Simulation summary

SevenNet-0 (machine-learned potential) run on bismuth indate (#12) finished: formation energy = -1.4 eV atom⁻¹
GGA-PBEsol run on ordered GeTe₀.₂₅Se₀.₇₅ (#160) finished: formation energy = -0.2 eV atom⁻¹
revPBE run on Ti₃WCo₈ (#160) (remark: doubtful: it includes the strain energy of another functional's geometry) finished: formation energy = -0.1 eV atom⁻¹
GGA-PBE run on BeLaMn12 (Fm-3c) finished: formation energy = 0.0 eV atom⁻¹
GGA-PBE run on InNbC2 (P3m1), P3m1 order with 12% unlike pairs (remark: doubtful: it includes the strain energy of another functional's geometry) finished: formation energy = 0.6 eV atom⁻¹
GGA-PBE run on Ta₅VB₄ (#164) finished: formation energy = -0.4 eV atom⁻¹
r²SCAN run on InAlPAs (#156) finished: formation energy = -0.5 eV atom⁻¹
PET-OMAD-S (machine-learned potential) run on HfZrN2 (P-6m2) finished: formation energy = -1.9 eV atom⁻¹